Within PBEsol+DMFT, Al₅Co₂Ir₂Pt [Cm] is found to have a calculated bandgap of 0.00 eV.

Pb-site W in O₂Pb [Pnma] (sublattice concentration 1/8) was studied in r2SCAN, where its density of electronic states g(E) within roughly 0.4 eV on either side of the Fermi level equals 0.114 states/eV per atom.

Within PET-MAD-S 1.6 (machine-learned potential), Pd₃Rh₃Sc₅Y [Imm2] is found to have a polycrystalline shear wave velocity of 2.315 km/s and a Debye temperature from elastic constants of 296.8 K.

CdMg₂O₄Zn [Cm] was studied in LDA (remark: doubtful: it includes the strain energy of another functional's geometry), where its ΔHf equals -2.19 eV per atom.

Within PBEsol, Hf-site Nb in a sheet of BrHHfS (sublattice concentration 1/9) is found to have a calculated widest band gap in the vicinity of the Fermi level of 1.544 eV and a calculated HOMO-LUMO energy gap ΔEHL of 0.000 eV.

Within r2SCAN+rVV10, a neutral vacancy on the O sublattice (next to 2 Ga and 2 Mg) in AlGa₃Mg₂O₈ [C2/m] (28-atom cell, chemical potentials of the pure elements) is found to have an E_f of 5.58 eV.

Within EAM (force field), CoNi₃Pd₃ [R3m] is found to have a bulk modulus B of 157 GPa.

a FeNi₃(0001) slab [P6₃/mmc] (4.0-Å-thick slab) was studied in r2SCAN, where its surface formation energy equals 2.19 J m-2.

Within PET-OMat-S (machine-learned potential), Pb₂SeSn₂Te₃ [C2/m] is found to have a volume of 32.8 Å³ per atom.

Po substituting for S in In2S2Se [I41md] (1 in 16) was studied in TM (remark: doubtful: it includes the strain energy of another functional's geometry), where its ΔE_sub equals 0.96 eV.

Br₃ClCs₂I₂Sn [Fmm2] was studied in PBEsol (remark: doubtful), where its direction-averaged optical dielectric constant equals 4.008 and its long-wavelength index of refraction (isotropic average) equals 2.002.

CoFe₂Ni₃ [Cmmm] was studied in r2SCAN, where its lattice parameter a equals 3.501 Å, its b equals 10.62 Å, its c-axis lattice parameter equals 3.553 Å, its crystal density equals 8.714 g cm⁻³, its mean nearest-neighbour (NN) spacing equals 2.466 Å and its shortest nearest-neighbor distance equals 2.451 Å.

Within r2SCAN, a neutral vacancy on the Au sublattice (site 2 of 2) in Au₂Ba₆PPt [R3] (40-atom supercell) is found to have a density of electronic states g(E) within roughly 0.4 eV on either side of the Fermi level of 0.745 states/eV per atom.

The (110) surface of BaAgSbSe3 [P21/m] (11.3 Å film) was studied in HISS+SOC, where its calculated minimum direct band gap equals 1.809 eV.

Within r2SCAN+rVV10, Cd-site Cr in cubic CdS [F4̄3m] (sublattice concentration 1/16) (remark: doubtful: the run may have ended in a false, metastable or unconverged electronic or spin state) is found to have a ΔE_sub of 0.84 eV.

a MoNb₄(110) slab [I4/m] (10.3-Å-thick slab) was studied in HSE06, where its vacuum work function equals 3.68 eV.